| Compound | System | Functional | Remark | Result |
|---|---|---|---|---|
| O vacancy in an Mo(110)–a-Al₂O₃–Mo(110) sandwich containing 6.2 surplus O atoms per nm² | within the amorphous Al₂O₃ layer, d = 7.5 Å from the electrode's outermost plane, interface 2, 3 Al neighbours, 8.9×10¹³ cm^-2 | r²SCAN | one site in one model; includes a wider rearrangement of the stack; a lone defect's would differ; not checked against measurements | E_f at the electrode's EF (O₂ molecule reference) 6.59 eV; energy change on transferring O from this site to an interstitial site within the gate metal (negative if favorable) 5.46 eV; energy cost of taking O from this site to the nearer interface (negative = energy gain) 2.48 eV |
| interstitial O in a stack of amorphous Al2O3 between Ru(0001) electrodes | 3.5 Å inside the electrode from interface 1, 10.5×10¹³ per cm² | HSE | one site in one model; run without spin; not checked against measurements | E_f at the electrode's EF (O₂ molecule reference) 1.09 eV |
| Si on Al's site in a stack of amorphous Al₂O₃ between TiN(001) electrodes | interface 1, 3.0 Å from the electrode's outermost plane, site with 4 O neighbours, 8.6×10¹³ per cm² | LAK | one site in one model; includes a wider rearrangement of the stack; not checked against measurements | formation energy at the electrode's Fermi level (against Si and fcc Al) 2.48 eV |
| N_O in W(001)/o-Hf₀.₅Zr₀.₅O₂/W(001) | site coordinated to 1 W and 2 Zr, 1.8 Å from the electrode's surface plane at interface 2, 7.5×10¹³ cm⁻² | GGA-PBEsol | one site in one model; not checked against measurements | defect formation energy for electrons exchanged with the electrode Fermi level, with respect to N₂ and O₂ molecules 2.84 eV |
| oxygen vacancy in a TaN(001)/a-HfO₂/TaN(001) electrode stack | within the amorphous HfO₂ layer, d = 7.7 Å from the electrode's outermost plane, interface 1, 4 Hf neighbours, 8.0×10¹³ cm^-2 | HSE | one site in one model; only metastable here; not checked against measurements | E_f at the electrode's EF (O₂ molecule reference) 6.26 eV; energy change on transferring O from this site to an interstitial site within the gate metal (negative if favorable) 5.73 eV; scavenging energy for moving this site's O into an existing N vacancy in the electrode (negative = favourable) 4.73 eV; energy cost of taking O from this site to the nearer interface (negative = energy gain) 1.22 eV |
| H on O's site in a stack of monoclinic HfO₂(010) between TiN(001) electrodes | site coordinated to 3 Hf and 1 Ti, 1.8 Å from the electrode's surface plane at interface 1, 9.4×10¹³ cm⁻² | LAK | one site in one model; not checked against measurements | defect formation energy for electrons exchanged with the electrode Fermi level, with respect to H₂ and O₂ molecules 5.03 eV |
| Al on Hf's site in a stack of monoclinic HfO2(010) between Mo(110) electrodes | 10.4 Å from the electrode's outer plane at interface 1, in the monoclinic HfO2, at a site bonded to 7 O, 9.4×10¹³ per cm² | LAK | one site in one model; not checked against measurements | E^f with the electron chemical potential at the electrode Fermi level, referred to elemental fcc Al and hcp Hf 2.26 eV |
| Al on Ti's site in a stack of amorphous SiO2 between TiN(001) electrodes with 1.7 more O per nm² | in the electrode's outer plane at interface 1, at a site bonded to 5 N, 8.6×10¹³ per cm² | GGA-PBEsol | one site in one model; not checked against measurements | E^f with the electron chemical potential at the electrode Fermi level, referred to elemental fcc Al and hcp Ti 1.95 eV |